Simulation summary

[r2SCAN+rVV10] clean W(110) surface, reaction Hf(MeCp)2Me(OMe) → C14H19HfO* + H* (by C-H scission; Hf(MeCp)2Me(OMe) = methoxo(methyl)bis(methylcyclopentadienyl)hafnium) at a full inhibitor layer of (dimethylamino)trimethylsilane (bound by SiMe3(NMe2) → SiC5H14N* + ½ H2; 2.0 per nm²), surface cell area 1.48 nm² (remark: not checked against measurements; the inhibitors move aside, over an unknown barrier; the top may be a constrained point on the way into the layer): apparent activation energy relative to the separated reactants = 0.24 eV, ETS(inhibited) − ETS(uninhibited), each at its best site = 3.18 eV
[HSE06-D3(BJ)//r2SCAN+rVV10] amorphous Al2O3 with 7.2 OH per nm², reaction GeCl4 → GeCl3* + Cl*, 1.11 nm² cell (remark: r2SCAN+rVV10 missed its lab check on barriers; a lower path may exist; one patch of a glass that a learned potential made; the saddle may be that of another motion; the slab has a lower form): apparent activation energy relative to the separated reactants = -0.11 eV
[HSE06-D3(BJ)//r2SCAN+rVV10 with a ωB97M-V cluster correction] α-cristobalite SiO2(101) with 4.9 single silanols per nm², reaction O-WCl4* + AlHMe2 → O-WHCl3* + AlMe2Cl (ligand swap with a co-reactant; following O-H* + WCl5 → O-WCl4* + HCl; the grafted W is bonded to one O and one OH of the surface), 1.63 nm² cell (remark: not checked against measurements): TS energy vs. separated reactants = -1.57 eV, reverse barrier from the adsorbed products = 0.41 eV, energetic span of the reaction path, desorption included (largest rise from any state to a later one) = 1.14 eV
[rev-vdW-DF2//r2SCAN+rVV10] bare TiN(100), reaction RuCp2 → C10H9Ru* + H* (by C-H scission, with the H going to the surface's N; RuCp2 = bis(cyclopentadienyl)ruthenium) at a full inhibitor layer of bis(dimethylamino)dimethylsilane (bound by SiMe2(NMe2)2 → SiC4H12N* + C2H6N*; 1.1 per nm²), less one molecule per cell,, 1.78 nm² cell (remark: not checked against measurements): apparent activation energy relative to the separated reactants = 0.29 eV, ΔE‡ (from the adsorbed state) = 0.98 eV, ETS(inhibited) − ETS(uninhibited), each at its best site = -0.13 eV, adsorbed-product state energy with respect to the isolated reactants = 0.04 eV
[HSE06-D3(BJ)//r2SCAN+rVV10] a-HfO2 with an OH site density of 6.7 sites/nm², reaction O-H* + HfCp2Me2 → O-Hf(C5H5)2Me* + CH4 (HfCp2Me2 = bis(cyclopentadienyl)dimethylhafnium) at a full inhibitor layer of butanethiol (bound by BuSH + OH* → C4H9S* + H2O; 3.3 per nm²), less one molecule per cell,, surface cell area 1.19 nm² (remark: not checked against measurements; one patch of a glass that a learned potential made; the top may be a constrained point on the way into the layer): apparent activation energy relative to the separated reactants = -0.49 eV, ETS(inhibited) − ETS(uninhibited), each at its best site = -0.01 eV
[r2SCAN+rVV10] amorphous Si3N4 surface with 4.3 NH2 nm⁻² and 4.3 NH nm⁻², reaction Mo(CO)6 → MoC6O6(NH2)* (in which the surface's Si-N bond parts, with what it took from the surface in brackets) at a full inhibitor layer of butanal (bound by butanal → C4H8O*; 0.9 per nm²), surface cell area 1.16 nm² (remark: not checked against measurements; from a constrained structure, not a true saddle; its edge-sharing tetrahedra may be unusually reactive; one patch of a glass that a learned potential made; the slab has a lower form): apparent activation energy relative to the separated reactants = 0.87 eV, ΔE‡ (from the adsorbed state) = 1.46 eV, ETS(inhibited) − ETS(uninhibited), each at its best site = -0.13 eV
[r2SCAN+rVV10] bare Ru(0001), reaction RuCp2 → C10H9Ru* + H* (by C-H scission; RuCp2 = bis(cyclopentadienyl)ruthenium) at a full inhibitor layer of (dimethylamino)trimethylsilane (bound by SiMe3(NMe2) → SiC5H14N* + ½ H2; 1.9 per nm²), 1.57 nm² cell (remark: not checked against measurements; an unconfirmed saddle; the inhibitors move aside, over an unknown barrier): apparent activation energy relative to the separated reactants = -0.45 eV, ΔE‡ (from the adsorbed state) = 0.10 eV, ETS(inhibited) − ETS(uninhibited), each at its best site = 1.62 eV
[rev-vdW-DF2//r2SCAN+rVV10] clean Cu(111) surface, reaction RuCp2 → C10H9Ru* + H* (by C-H scission; RuCp2 = bis(cyclopentadienyl)ruthenium) at a full inhibitor layer of acetylacetone (enol) (bound by Hacac → C5H7O2* + ½ H2; 2.7 per nm²), surface cell area 1.48 nm² (remark: not checked against measurements; the inhibitors move aside, over an unknown barrier): apparent activation energy relative to the separated reactants = 1.22 eV, ΔE‡ (from the adsorbed state) = 1.59 eV, ETS(inhibited) − ETS(uninhibited), each at its best site = 0.75 eV, adsorbed-product state energy with respect to the isolated reactants = 0.53 eV
[optB88-vdW//r2SCAN+rVV10] hydroxylated monoclinic ZrO2(-111) with 4.5 bridging OH nm⁻², reaction O-[C5H13O2Si]* + MoO2Cl2 → O-MoOCl2(O[C5H13O2Si])* at a full inhibitor layer of trimethoxy(propyl)silane (bound by Si(nPr)(OMe)3 + H* → SiC5H13O2* + CH4O; 2.3 per nm²), surface cell area 1.33 nm² (remark: not checked against measurements; from a constrained structure, not a true saddle; the true top may be higher): apparent activation energy relative to the separated reactants = 0.50 eV, ΔE‡ (from the adsorbed state) = 0.88 eV